DFT results

At the r2SCAN level, tetragonal ordered Mo₂.₅W₀.₅Si (space group P-4m2, No. 115) shows a density of 10.22 g/cm³, a mean distance to the nearest neighbour of 2.515 Å, a lattice constant a of 4.880 Å, a lattice constant c of 4.909 Å, a mean distance from Mo to its 14 nearest neighbours of 2.842 Å and a mean distance from W to its 14 nearest neighbours of 2.840 Å.
At the LDA level, a (110)-oriented tetragonal V₃Cr₅ surface (space group P4/mmm, No. 123) (6.1 Å film) shows a density of states within about 0.2 eV of the Fermi level of 1.320 states/eV per atom.
At the HISS level, Ta3NbCr3 (space group P-6m2) shows a calculated band gap of 0.00 eV.
At the HSEsol level, a (10-10)-oriented hexagonal Sc₃GaO surface (space group P6₃/mmc, No. 194) (15.8 Å film) shows a density of states within about 0.2 eV of the Fermi level of 0.740 states/eV per atom.
At the r2SCAN level, a neutral Cr-on-Pd antisite (site 2 of 5) in CrPd14Te (space group P4/mmm) (32-atom cell) shows a density of states within about 0.4 eV of the Fermi level of 1.159 states/eV per atom, a spin polarisation near the Fermi level of 11.24 %, a net spin moment of the cell of 1.614 μB and a largest spin moment on one atom of 3.505 μB.
According to HSE06+D3(BJ), a neutral O vacancy (site 1 of 3) in Sn2O3 (space group C2/m) (30-atom cell) has a calculated widest gap near the Fermi level of 1.335 eV and a calculated gap between filled and empty levels of 1.335 eV.
According to PBEsol, a (11-20)-oriented trigonal PdPtGe surface (space group P3m1, No. 156) (6.1 Å film) has a surface energy of 1.55 J/m².
At the r2SCAN+rVV10 level, a (100)-oriented monoclinic Co₈Pt₃ surface (space group C2/m, No. 12) (11.7 Å film) shows a density of states within about 0.2 eV of the Fermi level of 0.791 states/eV per atom, a spin polarisation near the Fermi level of -69.05 % and a largest spin moment on one atom of 2.183 μB.
At the r2SCAN level, substitutional Si on the As site (site 2 of 3) in trigonal ordered AlP₀.₂₅As₀.₇₅ (space group P3m1, No. 156) (1 in 12) shows a lattice constant a of 3.962 Å, a lattice constant c of 13.13 Å, a mean distance from the doped site to its 4 nearest neighbours of 2.443 Å and a change in volume per atom of 0.147 %.
According to PBEsol, orthorhombic NbZrTi₂As₂ (space group Cmcm, No. 63) has a bulk modulus of 161 GPa.
At the optB88-vdW level, the (001) surface of Pd5Se4 (space group P21/c) (10.8 Å film) shows a calculated band gap of 0.00 eV.
At the r2SCAN level, the (010) surface of MgLa2ZrO6 (space group P21/c) (8.6 Å film) shows an electron affinity of 1.91 eV.